Calculated properties

At the LAK on r²SCAN geometries level, an O atom (bonded to 2 In and 1 Ga at 1.83 to 2.10 Å) in a-InGaZnO4 (low density, 5.24 g/cc) (defect-free quenched configuration #8) (remark: such values missed their lab check; a learned potential made the glass) shows a ¹⁷O QCC (C_Q) of 4.85 MHz.

According to LAK on r²SCAN geometries, an O atom (bonded to 2 Ga and 1 Zn; 2.65 Å from the defect) at an O vacancy holding one H (charge -1; as H on metal; the missing O was bonded to 2 Ga and 1 Zn; nearest metals In at 1.8 Å, Zn at 2.1 Å, Ga at 2.7 Å, In at 3.0 Å and Ga at 3.1 Å) in a-In–Ga–Zn–O with cation ratio In:Ga:Zn = 1:1:2 (remark: such values missed their lab check; a learned potential made the glass; it may ionize in a larger cell; metals trap two of the electrons, and in HSE06 such forms are almost never as stable as charge +1) has a ¹⁷O QCC (C_Q) of -3.47 MHz.